At the HSE06+D3(BJ) level, orthorhombic CuGeO3 [Pmma] (-1.5% uniaxial strain along [010]) (remark: not the ground state) shows a lowest zone-centre optic mode frequency (negative when imaginary) of 56.99 1/cm. At the r²SCAN+SOC level, BaPdCdGa [R3m, rhombohedral] (uniaxially strained by +2% along [0001]) shows a density of states within about 0.2 eV of the Fermi energy of 0.566 states/eV per atom, an average v_F of 5.197 10⁵ m/s, a strain-induced change in total energy of 1.032 meV/atom and an axial stress under uniaxial loading (tensile positive) of 0.711 GPa.